- HfCoSn in P-62c, neutral tin on the cobalt site (9-fold site), supercell size: 36 atoms: HISS electronic density of states near the Fermi level (within about 0.4 eV) 0.316 states/eV per atom
- Nb2RhCo2 in P4/mbm, Ni substituting for Rh, 1 in 6: DFT (PBEsol) electronic density of states near the Fermi level (within about 0.4 eV) 0.870 states/eV per atom